DFT results

We ran LAK on r2SCAN geometries on a Zn atom (with a share of the trapped electrons; neighbours O at 1.88 Å; H at 1.64 Å; nearest metal In at 2.58 Å; 1.64 Å from the defect) at an O vacancy holding one H (charge -1; as H on metal; the missing O was bonded to 1 Ga and 2 Zn; nearest metals Zn at 1.8 Å, Zn at 2.5 Å, Ga at 2.7 Å, Zn at 3.4 Å and Ga at 3.8 Å) in amorphous InGaZnO4 of low density (5.53 g/cm³) (remark: such values missed their lab check; a learned potential made the glass; metals trap two of the electrons, and in HSE06 such forms are almost never as stable as charge +1) and found that its QCC C_Q for Zn-67 is 50.6 MHz and its asymmetry parameter of the nuclear quadrupole interaction is 0.13.